Simulation summary

compound  space group  system  functional  remark  result
Ni3Sn3Bi(010) slab  Cm  8.2 Å film  r²SCAN  -  density of states within about 0.2 eV of the Fermi energy 0.638 states/eV per atom
CoFe(010) slab  Amm2  6.0 Å film  GGA-PBE  -  density of states within about 0.2 eV of the Fermi energy 0.930 states/eV per atom; near-EF spin polarization -61.98 %; highest spin moment of any atom 2.811 μ_B
L11 PtAg  R-3m  -  GGA-PBE  -  density of states within about 0.2 eV of the Fermi energy 0.414 states/eV per atom; mean Fermi speed 8.232 10⁵ m/s
MnB  -  (001) film, about 8 Å thick, with Co for the outermost Mn  r²SCAN  -  density of states within about 0.2 eV of the Fermi energy 0.482 states/eV per atom; near-EF spin polarization -30.22 %; highest spin moment of any atom 2.649 μ_B
Ag2CuSn(010) slab  P2_1/m  4.5 Å film  GGA-PBE  -  density of states within about 0.2 eV of the Fermi energy 0.432 states/eV per atom
TiVSi4  Amm2  -  GGA-PBEsol  -  density of states within about 0.2 eV of the Fermi energy 0.533 states/eV per atom
TaNbN  P3m1  -  BLYP  -  density of states within about 0.2 eV of the Fermi energy 0.384 states/eV per atom; mean Fermi speed 6.372 10⁵ m/s
BP  -  (10-10) film, about 8 Å thick, with Al for the outermost B  GGA-PBEsol  -  density of states within about 0.2 eV of the Fermi energy 0.275 states/eV per atom
ThCu2Si2  I4/mmm  (100) surface, 6.1 Å film  r2SCAN+D3(BJ)-ATM  doubtful  density of states within about 0.2 eV of the Fermi energy 0.592 states/eV per atom
elemental silver (Ag)  -  -  SCC-DFTB (tight binding)  -  density of states within about 0.2 eV of the Fermi energy 0.338 states/eV per atom; mean Fermi speed 11.65 10⁵ m/s
TaW(010) slab  Cmmm  4.6 Å film  GGA-PBEsol  -  density of states within about 0.2 eV of the Fermi energy 1.292 states/eV per atom
Pd2AgSn2(11-20) slab  P3m1  4.4 Å film  GGA-PBEsol  doubtful  density of states within about 0.2 eV of the Fermi energy 0.482 states/eV per atom
tungsten phosphide (WP)  -  film with its surfaces parallel to the (100) planes, about 9 Å thick, with Sb for the outermost P  r²SCAN  -  density of states within about 0.2 eV of the Fermi energy 0.565 states/eV per atom
VNbO4(100) slab  P-42_1m  9.4 Å film  GGA-PBEsol  -  density of states within about 0.2 eV of the Fermi energy 0.420 states/eV per atom; near-EF spin polarization 92.84 %; highest spin moment of any atom 1.344 μ_B
BaAgNiP2(100) slab  I-4m2  8.2 Å film  GGA-PBEsol  -  density of states within about 0.2 eV of the Fermi energy 0.615 states/eV per atom
Ni3Al4  C2/m  -  GGA-PBE  -  density of states within about 0.2 eV of the Fermi energy 0.498 states/eV per atom